With PET-MAD-S 1.6 (machine-learned potential), we obtain for Al$_3$P$_2$As [P3m1] (pressurized to 4 GPa) an atomic volume of 20.3 Å3/atom. With HSE06 hybrid DFT, we obtain for CaPtO$_3$ [P6$_3$/mmc] a calculated electronic band gap of 3.20 eV. With r2SCAN+D4, we obtain for Al$_2$CuAgO$_4$ [P$\bar{6}$m2] an atomic volume of 10.4 Å3/atom. Calculations on LuLiSn$_2$ [P4/nmm] with WC yield a DOS within ~0.2 eV of E$_F$ of 0.503 states/eV per atom. Calculations on MgCd$_2$Zn$_2$O$_5$ [C222] with DFT (PBEsol) yield an atomic volume of 13.5 Å3/atom. With DFT (PBEsol), we obtain for RuCoCu$_2$Al$_6$ [P3m1] an E$_f$ of -0.40 eV atom⁻¹. Calculations on In$_2$TeSe [P$\bar{3}$m1] with DFT-LDA yield an atomic volume of 30.9 Å3/atom. With DFT (PBEsol), we obtain for SnGePb$_6$ [Pmm2] (pressurized to 1.5 GPa) a DOS within ~0.2 eV of E$_F$ of 0.255 states/eV per atom. Calculations on LaCo$_2$ [Fd$\bar{3}$m] (ferromagnetic (001) planes stacked antiferromagnetically) with OFR2 (remark: doubtful) yield a magnetic moment per atom of 0.00 μ_B/atom. With r2SCAN+SOC, we obtain for La$_2$CCl$_2$ [P$\bar{3}$m1] (lattice fixed to that of Gd$_2$CCl$_2$) a m$_h$* (harmonic average over directions) of 1.375 m0. Calculations on Ti$_4$N$_3$ [Cmmm] with RPA@r2SCAN yield an E$_f$ of -1.59 eV atom⁻¹. With r2SCAN meta-GGA, we obtain for a two-dimensional structure of In$_2$Si$_2$P$_3$Br$_3$ (lattice fixed to that of Al$_2$Si$_2$P$_3$Br$_3$) (remark: doubtful) an ionisation energy of 5.76 eV. Calculations on Au$_5$Ag$_4$Bi [P3m1] with r2SCAN meta-GGA yield an E$_f$ of 0.12 eV atom⁻¹. With DFT (PBEsol), we obtain for YCo2Si2 [I4/mmm] an atomic volume of 14.2 Å3/atom. With DFT (PBEsol), we obtain for Mo$_3$Cr$_5$ [P4/mmm] a DOS within ~0.2 eV of E$_F$ of 0.701 states/eV per atom. Calculations on NaBaVF6 [P312] (-1% biaxial strain in the (0001) plane) with sX-LDA yield a calculated electronic band gap of 5.18 eV.